Computed values

crystal	symmetry	functional	result
NbIr3	Pm-3m	DFT-PBE	C44 246.9 GPa; Poisson's ratio νH in the Hill approximation 0.232; aggregate compressional wave velocity VP 5.654 km s⁻¹; transverse elastic wave velocity in the polycrystal 3.341 km s⁻¹; Debye characteristic temperature from elastic data 446.1 K
Ag5Pd3	I4/mmm	PET-OMat-S (machine-learned potential)	C44 57.58 GPa